{"formula": "GeMoO5", "sg": "Pmn2_1", "xc": "PBEsol", "length of lattice vector a [angstrom]": 3.710, "cell parameter along the b axis [angstrom]": 3.687, "c [angstrom]": 12.53, "crystal density [g/cm3]": 4.818, "average nearest-neighbor distance [angstrom]": 1.842, "minimum first-shell coordination distance d_min of Ge [angstrom]": 1.842}
{"formula": "Mn3Fe3GaGe", "sg": "P4mm", "case": "+2.25% (001) biaxial strain", "xc": "PBEsol", "average DOS within approximately ±0.2 eV of the Fermi level [states/eV per atom]": 0.807, "spin polarization near the Fermi level [%]": 25.37, "maximum local spin moment [μ_B]": 2.154}
{"formula": "RuPt", "sg": "P-6m2", "case": "+3% (11-20) biaxial strain", "xc": "r2SCAN", "perpendicular strain ε_⊥ along the (11-20) normal [%]": -2.489}
{"formula": "Ag2NiSn", "sg": "P4/nmm", "case": "under biaxial strain of -4.5% in the (001) plane, other dimensions fixed", "xc": "PBEsol", "average DOS within approximately ±0.2 eV of the Fermi level [states/eV per atom]": 0.426, "half-trace of the in-plane stress tensor (compression negative) [GPa]": -14.95}